Computed values

We ran DFT-HSE06 on CdZn5STe3Se2 (space group Cm) and found that its cell volume per atom is 26.3 Å^3/atom. We ran DFT-r2SCAN on Al4CuPd3Zr4 (space group P2/m) and found that its cell volume per atom is 16.9 Å^3/atom. When CoPt5Cu6 (space group P-62m) is calculated with MACE-MPA-0 (machine-learned potential), the cell volume per atom is 13.6 Å^3/atom. We ran DFT-r2SCAN on Ba3InO5 (space group I4/mcm) and found that its cell volume per atom is 18.2 Å^3/atom. We ran DFT-r2SCAN on C2TiV2 (space group R-3m) and found that its cell volume per atom is 10.6 Å^3/atom. We ran HSEsol on As2CrHf (space group P-3m1) ((0001) in-plane biaxial strain of +2%) and found that its cell volume per atom is 18.5 Å^3/atom. We ran BEEF-vdW on LiNaO (space group Cmmm) and found that its cell volume per atom is 13.1 Å^3/atom. When IrRuSnTi (space group I-4m2) is calculated with DFT-HSE06, the cell volume per atom is 15.4 Å^3/atom.